formula & case & method & remark & result \\
\hline
a C dangling bond (backed by three Si) near the interface of SiO2 on the polar faces of 4H-SiC & 0.9 Å into the 4H-SiC from interface 2, the C face, (000-1), of 4H-SiC against SiO2 & TASK & one site in one model; the same calculation in HSE06 failed its lab check & disproportionation energy U_eff for 2 D^q → D^(q+1) + D^(q−1), q = 0 1.78 eV \\
amorphous InGaZnO$_4$ containing one interstitial O$_2$ molecule & at a site beside a void where it rests at charge 0 as a triplet O2 molecule, with O bonded to no metal, and O bonded to Zn at 2.46 Å & HSE06 & a learned potential made the glass; not checked against measurements, and a related check on crystals missed; one site in one model & defect correlation energy U_eff 0.99 eV \\